Calculated properties

| Formula | System | Theory | Remark | Result |
|---|---|---|---|---|
| amorphous InGaZnO4 with 6.9 OH per nm² | band of the O-H stretch of weakly hydrogen-bonded OH bonded to two Zn (one mode per cell) at the reacting site after the step O-H* + TiCl4 → O-TiCl3* + HCl, 1.2 nm² cell | r2SCAN+rVV10 | one small patch, and a learned potential made the glass; the product may have lower forms | mean length of the stretching bonds 0.963 Å; Cartesian force constant between the bond's two atoms (along the bond) 49.1 eV/Å²; hydrogen-bond length from H to Cl 2.53 Å |
| OH-terminated monoclinic ZrO2(001) (7.5 bridging OH nm⁻²) | gain peak (mostly the bend of OH bonded to two Zr) in the infrared difference spectrum (after less before, reacting groups only, field normal to the surface, 20 cm-1 line width) of the step O-H* + SiMe3(NMe2) → O-SiMe3* + HNMe2, lateral cell size 1.1 nm² | r2SCAN+rVV10 | such values missed their lab check in r2SCAN+rVV10; the product may have lower forms | harmonic wavenumber 1081 cm-1 |
| OH(ads) on Ir(211) precovered with cyclopentadienyl (Cp) groups at 1.6 per nm² | simulation cell of 1.82 nm² in the surface plane | optB88-vdW//rev-vdW-DF2 | the same calculation in rev-vdW-DF2 missed its lab check on clean surfaces; the clean surface's cell may differ in width | change in adsorption energy from the clean surface (positive if weaker) 0.11 eV |
| extra Ge atom in OSG (SiCOH) in which one quarter of the bridges are CH2 | average of the lowest-energy sites of the cells | PBEsol on r2SCAN geometries | not checked against measurements; the glass is a bond-switching model | transition level above valence band (+2/+1) 1.06 eV; transition level above valence band (+1/0) 1.29 eV |